Calculated properties

Calculations on Li2AlIrO4 in P2/m with PBEsol yield a formation energy of -1.91 eV/atom.

With vdW-DF-cx, we obtain for TiNb2MoN4 in P3m1 (remark: doubtful: it includes the strain energy of another functional's geometry) a formation energy of -1.43 eV/atom.

With PET-MAD-S 1.6 (machine-learned potential), we obtain for Ti2GaC in R3m a formation energy of -0.86 eV/atom.

Calculations on CsAgCaH4 in I4mm with PBEsol+D3(BJ) yield a formation energy of 0.01 eV/atom.